DFT results

beta-nickelous oxalate by r2SCAN+U => V/N 9.8 Å3/atom
Li2WO4·H2O (P21, no. 4) by r2SCAN+rVV10 => V/N 11.9 Å3/atom
K2MgCrF6 (P4/mmm, no. 123) by r2SCAN => V/N 13.6 Å3/atom
TiNbAl (P63/mmc, no. 194) by r2SCAN => V/N 16.7 Å3/atom